Calculations on an In atom (bonded to 6 O; 3.30 Å from the defect) at interstitial H (charge +1; as a hydroxyl; nearest metals In at 2.6 Å, In at 2.6 Å, Zn at 2.8 Å, Ga at 3.0 Å and Ga at 3.0 Å) in amorphous InGaZnO4 of low density (5.53 g/cm³) with HSE06 on r2SCAN geometries (remark: such values missed their lab check, which had only other elements; a learned potential made the glass) yield a ¹¹⁵In quadrupolar coupling constant C_Q of -234 MHz.